1. CsCl-type LiPd [Pm-3m], relaxed using the r2SCAN functional: DFT (PBEsol) mean Fermi velocity 9.47 ×10⁵ m/s
2. tetragonal Ta3Ru5B2 [P4/mbm], relaxed using the r2SCAN functional: HSE06 hybrid DFT mean Fermi velocity 6.82 ×10⁵ m/s